Task: estimate the ωB97M-V//ωB97X-D3(BJ) result for the gas-phase dissociative ionization e⁻ + ZnH(vinyl) → Zn(vinyl) + H⁺ + 2 e⁻ (remark: not checked against measurements).
Answer: thermochemical threshold energy at 0 K 16.89 eV

Q: What does LC-ωPBE-D3(BJ)/SMD//B3LYP-D4 give for the wet-etch step in which liquid water breaks the SiH(OH)-Si bond on a Si(100)-like edge of the H-capped Si10 cage (+3 explicit H2O, pure H2O, direct, no adduct) (remark: this method missed its lab check; the change with temperature is unreliable)?
A: The log10 of the Eyring rate per bond in s⁻¹ (80 °C, in pure water) is -2.2 and the log10 of the Eyring rate per bond in s⁻¹ (160 °C, in pure water) is -1.1.

Task: estimate the r²SCAN result for the F_O defect in amorphous InGaZnO4 with a low mass density of 5.24 g cm⁻³ (charge -1, as a fluoride ion, with two electrons trapped near it, with F bonded to Zn at 2.07 Å, In at 2.20 Å, Zn at 2.42 Å) (remark: a learned potential made the glass; in a larger cell the conduction band may take its electrons).
Answer: highest harmonic wavenumber of the defect's atoms, with the host held 334 cm-1 and Bader charge of that F -0.82 e

Task: estimate the r2SCAN on r2SCAN+rVV10 geometries result for a vacuum-separated HfO2 (001) slab containing 2 cation planes and constructed from the non-centrosymmetric orthorhombic structure (space group Pca2_1) ([001] polar axis, adsorbate-free, equilibrium in-plane lattice, areas and face polarity taken before relaxation) (remark: not checked against measurements; the film left that phase as it relaxed, and what it became depends on the search).
Answer: excess energy per surface area (mean of both faces, relative to the crystal) 0.840 J/m², energy relative to the bulk monoclinic (P21/c) phase 748.7 meV per cation and vacuum level at the polarization's positive face minus that at its negative face 0.00 eV

Task: estimate the RPBE on rescaled r2SCAN geometries result for the Rh_Cu + C_i defect complex in Cu [Fm-3m] (separated by 4.07 Å, 1 host atom adjacent to both, 6 Cu around C, 108-site supercell) (remark: not checked against measurements; may not be converged with the k-mesh).
Answer: binding energy (positive if they attract) 0.012 eV

Task: estimate the r2SCAN on r2SCAN+rVV10 geometries result for a surface N atom (bonded to 3 Si, and to Hf of the adsorbate; 1.5 Å below the adsorbate-free surface's top heavy atom) beside intact adsorbed HfCl4 on non-crystalline Si3N4 functionalized with NH2 at 4.3 groups/nm² and NH at 4.3 groups/nm² (adsorption density 0.86 nm⁻²) (remark: one small patch, and a learned potential made the glass; the surface is metastable, as it has a lower form).
Answer: Bader charge of N (ground state) -2.23 e and Bader charge of N (with the core hole, counting its charge) -1.72 e

Task: estimate the rev-vdW-DF2 result for O2 adsorbed on Ru(0001) precovered with 1.9 (EtCp) per nm² (1.59 nm² cell) (remark: an adsorbed state may be short-lived).
Answer: shortest bond from adsorbate O to surface Ru 1.98 Å and O-O bond length within the adsorbate 1.50 Å

Q: What does r2SCAN-D4//ωB97X-D3(BJ) give for the gas-phase formation of SnCl3I and HCl from SnCl4 and HI by protonolysis?
A: The reaction enthalpy at 298 K is -21.8 kJ/mol.